## amorphous SiO2 with 4.1 OH per nm², band of the antisymmetric C-H stretch of CH3 bonded to N (the highest in wavenumber of 3 such; one mode per cell) at the reacting site before the step O-H* + (O)2Hf(NEtMe)2* → (O)3Hf(NEtMe)* + HNEtMe (earlier: Hf(NEtMe)4 binds at O-H and loses NEtMe as HNEtMe, then the grafted group loses NEtMe as HNEtMe to another O-H), 1.5 nm² cell
rev-vdW-DF2 results
remark: such values missed their lab check in r2SCAN+rVV10; one small patch, and a learned potential made the glass
harmonic frequency ω: 3032 cm⁻¹